| Crystal | System | Method | Remark | Initial-state Zn 1s binding energy relative to the average for zinc in the defect-free film [eV] | Initial-state contribution to the Zn 1s binding energy shift, referenced to the same atom with no defect present [eV] |
|---|---|---|---|---|---|
| a-InGaZnO4 at a low density of 5.53 g/cm³ | Zn atom (bonded to 3 O; to 4 O without the defect; 2.13 Å from the defect) at an O vacancy (charge +2; the missing O was bonded to 2 Ga and 3 Zn; nearest metals Zn at 2.1 Å, Ga at 2.2 Å, Zn at 2.4 Å, Zn at 2.4 Å and Ga at 2.8 Å) | r²SCAN | not checked against measurements; a learned potential made the glass; includes a lasting rearrangement of the glass; without the cell's charged background, about 0.2 eV higher per unit of positive charge; with the core hole its sign may differ | 0.97 | 0.58 |